Relaxed structures from a DFT study of interstitial Si at the Si core of the Lomer edge dislocation in SiC (F-43m)

They can include metastable forms and reference structures, such as a clean host or a free molecule. Learned potentials proposed many of the starting structures, and made any amorphous part.

The defect in the dipole's cell (C280Si281), relaxed in r2SCAN:
561
Lattice="15.3561 -15.482 -1.5404 15.3562 15.482 1.5401 0 0 12.3218" pbc="T T T"
Si 15.287 -13.84 0.004
C 13.906 -12.657 0
C 16.95 -12.737 0.002
Si 15.753 -9.403 0.005
Si 18.838 -9.435 -0.004
Si 12.738 -9.316 0.001
Si 9.731 -9.203 0.001
C 14.28 -8.265 0.004
C 17.319 -8.305 0.002
C 20.442 -8.336 -0.014
C 8.192 -8.19 0.002
C 11.271 -8.201 0.002
Si 6.652 -5.158 0.001
Si 9.719 -5.144 0.005
Si 12.727 -5.058 0.005
Si 15.728 -4.982 -0.001
Si 18.813 -4.934 -0.011
Si 21.964 -4.866 -0.013
Si 25.118 -4.872 -0.01
C 8.18 -4.155 0.008
C 5.175 -4.067 -0.003
C 11.188 -4.04 0.009
C 14.163 -3.902 0.003
C 17.212 -3.854 -0.005
C 20.337 -3.784 -0.008
C 26.739 -3.793 -0.006
C 23.54 -3.687 -0.008
Si 7.024 -1.029 0.008
Si 9.33 -1.019 0.008
Si 4.15 -0.703 -0.004
Si 12.203 -0.673 0.005
Si 1.095 -0.612 -0.001
Si 15.255 -0.582 0
Si 18.357 -0.513 -0.003
Si 28.715 -0.527 -0.001
Si 21.549 -0.361 -0.003
Si 25.528 -0.366 -0.002
C 15.003 -14.939 1.535
Si 14.077 -11.571 1.541
C 15.685 -10.508 1.548
C 12.683 -10.375 1.541
Si 8.188 -7.176 1.542
Si 11.268 -7.177 1.542
Si 14.283 -7.19 1.542
Si 17.319 -7.181 1.535
Si 20.422 -7.161 1.513
Si 23.556 -7.178 1.521
C 6.642 -6.17 1.542
C 9.73 -6.164 1.544
C 12.773 -6.109 1.543
C 15.783 -6.076 1.539
C 18.855 -6.054 1.526
C 21.988 -6.018 1.527
Si 5.236 -3.029 1.535
Si 14.038 -2.815 1.542
Si 17.094 -2.753 1.537
Si 20.253 -2.661 1.534
Si 26.814 -2.672 1.535
Si 23.536 -2.533 1.534
C 3.872 -1.825 1.502
C 12.444 -1.75 1.546
C 15.467 -1.669 1.54
C 18.56 -1.609 1.537
C 28.5 -1.627 1.535
C 21.77 -1.477 1.536
C 25.302 -1.482 1.536
Si 13.347 1.599 1.544
Si 16.428 1.662 1.54
Si 19.444 1.76 1.539
Si 27.637 1.754 1.54
Si 22.255 2.089 1.539
Si 24.83 2.086 1.54
C 8.252 2.431 1.545
C 11.624 2.667 1.542
C 14.779 2.76 1.541
C 17.824 2.831 1.54
C 26.383 3.05 1.539
C 20.704 3.052 1.539
C 23.545 3.325 1.54
Si 6.67 6.011 1.498
Si 9.799 5.998 1.509
Si 12.923 6.05 1.536
Si 15.994 6.085 1.54
Si 19.001 6.164 1.541
Si 22.008 6.278 1.541
C 8.22 7.152 1.513
C 11.326 7.156 1.524
C 14.429 7.18 1.538
C 17.462 7.217 1.54
C 20.467 7.277 1.541
Si 18.993 10.401 1.537
Si 12.9 10.525 1.532
Si 15.984 10.473 1.533
C 17.546 11.545 1.529
C 14.495 11.599 1.53
Si 17.146 -11.667 1.55
C 18.792 -10.563 1.552
Si 8.17 -3.147 1.553
Si 11.107 -2.991 1.55
C 6.742 -2.027 1.555
C 9.582 -2.013 1.561
Si 6.147 1.409 1.571
Si 10.173 1.45 1.554
Si 2.979 1.547 1.552
C 4.764 2.673 1.577
Si 4.041 -0.775 3.026
Si 1.012 -0.666 3.044
C 2.607 0.358 2.997
Si 8.401 3.669 2.977
Si 5.009 3.859 3.043
C 9.876 4.87 3.046
Si 15.274 -13.866 3.079
C 16.993 -12.792 3.081
C 13.909 -12.663 3.08
Si 15.744 -9.4 3.079
Si 18.816 -9.416 3.071
Si 12.735 -9.316 3.081
Si 9.73 -9.203 3.081
C 14.275 -8.263 3.08
C 17.304 -8.294 3.075
C 20.402 -8.286 3.051
C 8.19 -8.189 3.082
C 11.269 -8.201 3.081
Si 6.644 -5.155 3.083
Si 9.716 -5.145 3.084
Si 12.725 -5.057 3.083
Si 15.726 -4.981 3.079
Si 18.813 -4.935 3.074
Si 21.963 -4.867 3.073
Si 25.117 -4.873 3.075
C 8.175 -4.16 3.086
C 5.165 -4.06 3.081
C 11.184 -4.04 3.086
C 14.161 -3.901 3.081
C 17.211 -3.854 3.078
C 20.336 -3.785 3.075
C 26.735 -3.794 3.076
C 23.538 -3.688 3.075
Si 6.968 -0.999 3.104
Si 9.307 -0.98 3.097
Si 12.205 -0.668 3.087
Si 15.258 -0.582 3.08
Si 18.358 -0.513 3.078
Si 28.689 -0.534 3.078
Si 21.548 -0.361 3.078
Si 25.52 -0.367 3.078
C 5.681 0.312 3.051
C 10.498 0.404 3.103
C 13.598 0.513 3.082
C 16.676 0.575 3.08
C 19.767 0.673 3.078
C 27.298 0.665 3.078
C 22.722 1.072 3.079
C 24.354 1.069 3.079
Si 11.543 3.775 3.077
Si 14.638 3.851 3.083
Si 17.673 3.919 3.081
Si 20.617 4.103 3.08
Si 26.48 4.101 3.08
Si 23.548 4.29 3.08
C 6.681 4.887 3.051
C 13.014 4.941 3.078
C 16.088 4.997 3.081
C 19.065 5.112 3.081
C 22.02 5.273 3.081
C 25.078 5.273 3.081
Si 11.31 8.291 3.072
Si 14.409 8.287 3.078
Si 17.446 8.284 3.08
Si 20.462 8.298 3.081
C 12.866 9.408 3.075
C 15.94 9.392 3.077
C 18.954 9.362 3.08
C 9.749 9.459 3.072
Si 17.643 12.615 3.062
Si 14.595 12.69 3.067
C 16.202 13.75 3.054
C 15.001 -14.94 4.625
Si 17.104 -11.664 4.611
Si 14.063 -11.57 4.619
C 15.657 -10.505 4.612
C 18.701 -10.539 4.611
C 12.673 -10.374 4.62
Si 8.187 -7.176 4.622
Si 11.267 -7.177 4.622
Si 14.281 -7.189 4.62
Si 17.318 -7.182 4.618
Si 20.426 -7.174 4.616
Si 23.556 -7.184 4.62
C 6.639 -6.17 4.622
C 9.729 -6.164 4.623
C 12.772 -6.109 4.622
C 15.782 -6.076 4.619
C 18.858 -6.061 4.617
C 21.988 -6.024 4.615
Si 8.165 -3.15 4.623
Si 5.221 -3.02 4.623
Si 11.104 -2.989 4.623
Si 14.038 -2.815 4.621
Si 17.094 -2.753 4.619
Si 20.253 -2.661 4.617
Si 26.809 -2.674 4.618
Si 23.535 -2.533 4.617
C 6.734 -2.034 4.625
C 9.573 -2.015 4.623
C 3.86 -1.798 4.622
C 12.447 -1.755 4.621
C 15.468 -1.669 4.621
C 18.561 -1.61 4.618
C 28.49 -1.63 4.619
C 21.769 -1.477 4.617
C 25.298 -1.483 4.618
Si 5.19 1.185 4.622
Si 2.831 1.25 4.62
Si 13.383 1.602 4.62
Si 16.442 1.662 4.621
Si 27.632 1.748 4.619
Si 19.45 1.759 4.619
Si 22.257 2.089 4.619
Si 24.83 2.085 4.619
C 8.584 2.607 4.558
C 11.726 2.673 4.612
C 14.812 2.758 4.622
C 17.836 2.83 4.62
C 26.384 3.049 4.62
C 20.708 3.052 4.62
C 23.547 3.325 4.62
Si 9.803 5.992 4.619
Si 12.935 6.047 4.624
Si 6.599 6.105 4.577
Si 16.001 6.087 4.622
Si 19.003 6.165 4.621
Si 22.007 6.279 4.621
C 8.206 7.15 4.61
C 11.329 7.155 4.616
C 14.435 7.184 4.62
C 17.465 7.221 4.621
C 20.467 7.279 4.621
Si 18.986 10.405 4.62
Si 12.898 10.526 4.618
Si 15.981 10.478 4.618
C 14.491 11.602 4.616
C 17.541 11.553 4.616
Si 10.273 1.503 4.664
C 5.37 2.979 4.662
Si 7.059 3.456 5.062
C 20.434 -8.343 6.148
Si 6.971 -0.997 6.144
C 6.483 4.952 6.104
Si 15.279 -13.841 6.157
C 13.9 -12.657 6.16
C 16.936 -12.738 6.159
Si 15.742 -9.401 6.156
Si 18.815 -9.424 6.164
Si 12.733 -9.316 6.16
Si 9.729 -9.202 6.161
C 14.274 -8.263 6.158
C 17.305 -8.296 6.159
C 8.19 -8.189 6.162
C 11.268 -8.2 6.162
Si 6.644 -5.154 6.162
Si 9.716 -5.144 6.162
Si 12.726 -5.057 6.161
Si 15.726 -4.982 6.161
Si 18.814 -4.938 6.159
Si 21.962 -4.87 6.157
Si 25.116 -4.874 6.159
C 8.175 -4.159 6.161
C 5.165 -4.06 6.164
C 11.185 -4.039 6.161
C 14.161 -3.9 6.162
C 17.212 -3.855 6.16
C 20.336 -3.786 6.157
C 26.735 -3.794 6.16
C 23.537 -3.689 6.157
Si 9.317 -0.992 6.157
Si 4.038 -0.778 6.219
Si 1.012 -0.666 6.196
Si 12.219 -0.682 6.165
Si 15.261 -0.582 6.163
Si 18.36 -0.514 6.159
Si 28.688 -0.534 6.16
Si 21.548 -0.361 6.158
Si 25.52 -0.366 6.159
C 5.675 0.308 6.197
C 2.607 0.358 6.245
C 10.535 0.362 6.161
C 13.603 0.512 6.164
C 16.681 0.574 6.161
C 19.769 0.673 6.159
C 27.297 0.665 6.16
C 22.723 1.073 6.159
C 24.354 1.07 6.16
Si 11.59 3.749 6.176
Si 14.658 3.85 6.163
Si 4.849 3.876 6.214
Si 17.679 3.919 6.161
Si 20.619 4.103 6.161
Si 26.475 4.101 6.161
Si 23.547 4.29 6.16
C 9.965 4.892 6.187
C 13.047 4.934 6.166
C 16.101 4.998 6.162
C 19.069 5.113 6.161
C 22.02 5.274 6.161
C 25.075 5.273 6.161
Si 11.308 8.289 6.163
Si 14.41 8.288 6.162
Si 17.445 8.285 6.162
Si 20.461 8.299 6.162
C 12.865 9.408 6.161
C 15.939 9.394 6.162
C 18.952 9.364 6.162
C 9.747 9.457 6.158
Si 17.635 12.624 6.161
Si 14.591 12.693 6.16
C 16.197 13.764 6.16
Si 9.066 3.254 6.279
C 15.049 -14.92 7.702
Si 14.066 -11.566 7.7
Si 17.112 -11.637 7.699
C 18.752 -10.557 7.697
C 15.659 -10.491 7.699
C 12.674 -10.372 7.701
Si 8.188 -7.176 7.702
Si 11.268 -7.176 7.702
Si 14.282 -7.19 7.7
Si 17.319 -7.185 7.701
Si 20.433 -7.195 7.692
Si 23.55 -7.197 7.695
C 6.641 -6.17 7.702
C 9.73 -6.163 7.702
C 12.773 -6.108 7.701
C 15.783 -6.077 7.701
C 18.863 -6.07 7.696
C 21.988 -6.03 7.693
Si 8.171 -3.149 7.697
Si 5.238 -3.028 7.711
Si 11.112 -2.993 7.7
Si 14.043 -2.817 7.705
Si 17.096 -2.754 7.7
Si 20.254 -2.661 7.697
Si 26.814 -2.671 7.7
Si 23.536 -2.532 7.697
C 6.745 -2.026 7.694
C 9.584 -2.019 7.694
C 3.871 -1.826 7.744
C 12.454 -1.758 7.709
C 15.472 -1.67 7.702
C 18.562 -1.61 7.699
C 28.5 -1.626 7.703
C 21.77 -1.476 7.698
C 25.302 -1.481 7.699
Si 6.115 1.398 7.688
Si 10.221 1.431 7.696
Si 2.963 1.543 7.693
Si 13.373 1.591 7.715
Si 16.437 1.661 7.7
Si 19.448 1.759 7.7
Si 27.633 1.753 7.699
Si 22.256 2.089 7.7
Si 24.829 2.086 7.7
C 11.691 2.645 7.731
C 4.731 2.675 7.676
C 14.8 2.755 7.701
C 17.832 2.83 7.701
C 26.381 3.05 7.701
C 20.707 3.052 7.7
C 23.545 3.325 7.7
Si 6.657 5.983 7.69
Si 9.81 5.987 7.717
Si 12.931 6.047 7.705
Si 15.998 6.087 7.702
Si 19.002 6.165 7.702
Si 22.007 6.279 7.701
C 8.215 7.128 7.696
C 11.332 7.157 7.712
C 14.434 7.183 7.704
C 17.464 7.22 7.703
C 20.466 7.279 7.702
Si 18.986 10.405 7.704
Si 12.898 10.527 7.703
Si 15.98 10.478 7.704
C 14.491 11.602 7.705
C 17.54 11.553 7.707
C 8.308 2.333 7.753
Si 15.303 -13.83 9.241
C 13.911 -12.656 9.241
C 16.962 -12.731 9.241
Si 15.743 -9.395 9.241
Si 18.824 -9.437 9.239
Si 12.734 -9.314 9.242
Si 9.729 -9.202 9.241
C 20.432 -8.352 9.229
C 14.274 -8.26 9.242
C 17.31 -8.302 9.24
C 8.19 -8.189 9.242
C 11.268 -8.199 9.242
Si 6.652 -5.158 9.245
Si 9.72 -5.144 9.242
Si 12.729 -5.059 9.242
Si 15.73 -4.984 9.243
Si 18.817 -4.941 9.236
Si 21.963 -4.871 9.232
Si 25.118 -4.871 9.235
C 8.18 -4.157 9.24
C 5.176 -4.066 9.248
C 11.189 -4.041 9.242
C 14.165 -3.903 9.245
C 17.214 -3.857 9.239
C 20.337 -3.786 9.236
C 26.74 -3.791 9.239
C 23.539 -3.687 9.235
Si 7.027 -1.026 9.24
Si 9.34 -1.016 9.243
Si 1.092 -0.613 9.244
Si 15.261 -0.585 9.244
Si 18.359 -0.513 9.24
Si 28.713 -0.527 9.24
Si 21.55 -0.36 9.238
Si 25.528 -0.365 9.239
C 5.857 0.372 9.247
C 2.773 0.493 9.249
C 13.604 0.505 9.249
C 16.677 0.575 9.241
C 19.768 0.674 9.24
C 27.316 0.669 9.241
C 22.725 1.072 9.24
C 24.36 1.07 9.24
Si 8.212 3.565 9.228
Si 4.899 3.768 9.239
Si 11.505 3.757 9.248
Si 14.624 3.849 9.24
Si 17.667 3.918 9.241
Si 20.614 4.103 9.241
Si 26.476 4.102 9.241
Si 23.545 4.29 9.241
C 6.606 4.778 9.204
C 9.801 4.786 9.233
C 12.991 4.929 9.244
C 16.079 4.994 9.242
C 19.061 5.111 9.241
C 22.017 5.273 9.241
C 25.075 5.273 9.241
Si 11.307 8.29 9.245
Si 14.407 8.287 9.244
Si 17.445 8.284 9.243
Si 20.462 8.298 9.243
C 12.865 9.409 9.246
C 15.939 9.392 9.245
C 18.953 9.362 9.244
C 9.744 9.454 9.239
Si 4.144 -0.707 9.251
Si 12.216 -0.68 9.252
C 10.525 0.366 9.251
Si 17.642 12.614 9.262
Si 14.595 12.691 9.253
C 16.202 13.751 9.268
C 15.052 -14.919 10.781
Si 14.069 -11.566 10.782
Si 17.118 -11.637 10.783
C 18.757 -10.559 10.783
C 15.663 -10.492 10.783
C 12.676 -10.372 10.782
Si 8.191 -7.178 10.783
Si 11.269 -7.176 10.784
Si 14.285 -7.191 10.784
Si 17.325 -7.189 10.78
Si 20.436 -7.192 10.765
Si 23.554 -7.185 10.759
C 6.646 -6.173 10.784
C 9.731 -6.161 10.784
C 12.774 -6.108 10.785
C 15.787 -6.08 10.783
C 18.866 -6.069 10.774
C 21.989 -6.026 10.768
Si 8.182 -3.156 10.785
Si 5.247 -3.021 10.783
Si 11.119 -3.001 10.787
Si 14.043 -2.818 10.786
Si 17.096 -2.753 10.779
Si 20.254 -2.66 10.776
Si 26.821 -2.669 10.778
Si 23.538 -2.532 10.776
C 6.759 -2.035 10.784
C 9.597 -2.03 10.787
C 3.909 -1.779 10.785
C 12.454 -1.758 10.791
C 15.471 -1.67 10.783
C 18.562 -1.609 10.779
C 28.516 -1.62 10.78
C 21.771 -1.476 10.778
C 25.308 -1.48 10.778
Si 6.224 1.44 10.783
Si 10.167 1.433 10.781
Si 3.035 1.586 10.783
Si 13.343 1.596 10.782
Si 16.426 1.662 10.781
Si 19.443 1.76 10.78
Si 27.642 1.755 10.78
Si 22.256 2.088 10.78
Si 24.831 2.087 10.78
C 8.188 2.412 10.78
C 4.772 2.66 10.784
C 11.612 2.659 10.788
C 14.774 2.759 10.782
C 17.823 2.831 10.781
C 26.385 3.049 10.781
C 20.704 3.051 10.781
C 23.545 3.325 10.781
Si 6.628 5.95 10.76
Si 9.765 5.951 10.771
Si 12.912 6.043 10.781
Si 15.99 6.084 10.781
Si 18.999 6.164 10.782
Si 22.007 6.278 10.782
C 8.192 7.115 10.769
C 11.305 7.134 10.777
C 14.422 7.176 10.782
C 17.459 7.216 10.782
C 20.466 7.277 10.782
Si 18.993 10.401 10.786
Si 12.902 10.529 10.784
Si 15.984 10.475 10.788
C 17.546 11.545 10.795
C 14.496 11.601 10.789
C 5.871 0.38 12.327
C 10.486 0.387 12.332
C 2.779 0.496 12.318
C 13.586 0.517 12.325
C 16.671 0.577 12.321
C 19.765 0.674 12.32
C 27.317 0.67 12.32
C 22.724 1.072 12.32
C 24.36 1.07 12.32
Si 8.204 3.584 12.311
Si 4.903 3.769 12.327
Si 11.483 3.767 12.322
Si 14.618 3.851 12.322
Si 17.665 3.919 12.322
Si 20.613 4.103 12.321
Si 26.477 4.102 12.321
Si 23.546 4.29 12.321
C 6.604 4.793 12.316
C 9.793 4.798 12.314
C 12.982 4.927 12.322
C 16.075 4.994 12.322
C 19.059 5.11 12.322
C 22.017 5.273 12.322
C 25.075 5.273 12.322
Si 11.304 8.289 12.31
Si 14.405 8.283 12.319
Si 17.446 8.28 12.322
Si 20.465 8.296 12.323
C 12.862 9.404 12.316
C 15.937 9.384 12.321
C 18.955 9.356 12.322
C 9.747 9.458 12.309
Si 17.671 12.637 12.324
Si 14.616 12.706 12.321
C 16.248 13.79 12.322
